First-principles data

According to rev-vdW-DF2, C₂H₅(ads) on CoAl(110), mixed Al–Co termination (slab area 0.91 × 10⁻¹⁴ cm² per cell) (remark: not checked against measurements) has an integral formation energy per adsorbate at 1.1 nm⁻², CH₄(g)/H₂(g) references of 0.94 eV, an integral formation energy per adsorbate at 2.2 nm⁻², CH₄(g)/H₂(g) references of 0.94 eV, an integral formation energy per adsorbate at 3.3 nm⁻², CH₄(g)/H₂(g) references of 0.97 eV, an integral formation energy per adsorbate at 4.4 nm⁻², CH₄(g)/H₂(g) references of 0.98 eV, an integral formation energy per adsorbate at 5.5 nm⁻², CH₄(g)/H₂(g) references of 1.13 eV and an integral formation energy per adsorbate at 6.6 nm⁻², CH₄(g)/H₂(g) references of 1.23 eV.
According to RPBE//rev-vdW-DF2, an adlayer of Cp on Si-terminated ZrSi2(021) (axes c < a < b) (slab area 1.53 × 10⁻¹⁴ cm² per cell) (remark: not checked against measurements) has an integral formation energy per adsorbate at 0.7 nm⁻², CH₄(g)/H₂(g) references of 6.55 eV, an integral formation energy per adsorbate at 1.3 nm⁻², CH₄(g)/H₂(g) references of 6.58 eV, an integral formation energy per adsorbate at 2.0 nm⁻², CH₄(g)/H₂(g) references of 6.71 eV, an integral formation energy per adsorbate at 2.6 nm⁻², CH₄(g)/H₂(g) references of 6.84 eV, an integral formation energy per adsorbate at 3.3 nm⁻², CH₄(g)/H₂(g) references of 6.98 eV and an integral formation energy per adsorbate at 3.9 nm⁻², CH₄(g)/H₂(g) references of 7.10 eV.
At the RPBE//rev-vdW-DF2 level, an adsorbed layer of hydrogen atoms on the Si termination of C49-TiSi₂(021) (lattice constants a < c < b) (slab area 1.36 × 10⁻¹⁴ cm² per cell) (remark: not checked against measurements; the surface itself rearranges) shows an average formation energy per adsorbate with respect to H₂ gas, 22.1 adsorbates/nm² of 0.03 eV and an average formation energy per adsorbate with respect to H₂ gas, 23.6 adsorbates/nm² of 0.05 eV.
According to optB88-vdW//rev-vdW-DF2, N(CH₃)₂/RuAl(100) adlayer system with Al termination (slab area 1.07 × 10⁻¹⁴ cm² per cell) (remark: not checked against measurements) has a ΔE_f per adsorbate at θ = 0.9 nm⁻² (ref. CH₄(g), NH₃(g), H₂(g)) of 0.73 eV, a ΔE_f per adsorbate at θ = 1.9 nm⁻² (ref. CH₄(g), NH₃(g), H₂(g)) of 0.69 eV, a ΔE_f per adsorbate at θ = 2.8 nm⁻² (ref. CH₄(g), NH₃(g), H₂(g)) of 0.66 eV, a ΔE_f per adsorbate at θ = 3.7 nm⁻² (ref. CH₄(g), NH₃(g), H₂(g)) of 0.75 eV, a ΔE_f per adsorbate at θ = 4.7 nm⁻² (ref. CH₄(g), NH₃(g), H₂(g)) of 0.79 eV and a ΔE_f per adsorbate at θ = 5.6 nm⁻² (ref. CH₄(g), NH₃(g), H₂(g)) of 1.11 eV.